{"compound": "orthorhombic MgSiN2", "space_group": "Pna21", "system": "+0.8% biaxial strain in the (001) plane", "method": "GGA-PBE", "maximum distance from Mg to its first-shell neighbors [Å]": 2.142, "strain component in the direction normal to (001) [%]": -0.450}
{"compound": "tetragonal BaTiO3", "space_group": "P4mm", "system": "-2% uniaxial strain along [100]", "measured": "unstrained BaTiO3 (tetragonal, P4mm): smallest direct gap = 3.13 eV (single crystal, 298 K, from k^2 extrapolation, optical absorption edge)", "method": "r²SCAN", "theoretical lowest direct band-gap energy E_dir [eV]": 2.783}